Simulation summary

Q: What does r²SCAN on PBEsol geometries give for random substitution of titanium by platinum in orthorhombic titanium silicide TiSi2 (Fddd, #70) (11.9 per 100 lattice sites, or 36% of the Ti sites) (remark: many defects may have changed form on relaxing; a cell changed shape, which a film might not allow)?
A: The electronic density of states at the Fermi energy, N(EF) is 0.31 states/(eV atom).